Calculated properties

m-HfO2, defect pair of a W-on-Hf substitution and interstitial H (W_{Hf}–H_{i}), q = -1, S = 1, approximate C1 symmetry by HSE06 => net spin on all the H atoms 0.07 electrons, net spin on all the Hf atoms 0.06 electrons, net spin on all the O atoms 0.39 electrons, net spin on all the W atoms 1.47 electrons